First-principles data

SiI$_3$OH bound to the silicon-terminated (10$\bar{1}$1) face of hexagonal-phase MoSi$_2$ by detailed balance with unit sticking on rev-vdW-DF2 (remark: this method missed its lab check on binding energies) → log10 of the desorption rate constant in s⁻¹ (200 °C) 10.0, log10 of the desorption rate constant in s⁻¹ (300 °C) 11.4, log10 of the desorption rate constant in s⁻¹ (400 °C) 12.3
α-quartz silica (P3$_2$21), C-Al pair (C$_{Si}$–Al$_{Si}$), charge -1, C1 symmetry, local vibrational mode: the 3rd highest of 5, in a phonon gap by PBEsol at r²SCAN's lattice (remark: its lab check passed, but had no case like this) → harmonic wavenumber 942 cm-1
cleavage of iodine from surface-bound SiF$_3$I, with SiF$_3$ and I both staying adsorbed, on TaSi$_2$(10$\bar{1}$2) terminated by silicon by harmonic transition-state theory on rev-vdW-DF2 (remark: this method missed its lab check on barriers) → log10 of the forward rate constant in s⁻¹ (200 °C) 10.1, log10 of the forward rate constant in s⁻¹ (300 °C) 10.5, log10 of the forward rate constant in s⁻¹ (400 °C) 10.8, log10 of the reaction probability per collision from the gas (300 °C) -3.1
cristobalite-like germanium diselenide (I$\bar{4}$2d), Ta dopant on a Ge site (Ta$_{Ge}$) by HSE06 (remark: this method missed its lab check) → highest stable charge 1 e, lowest stable charge -2 e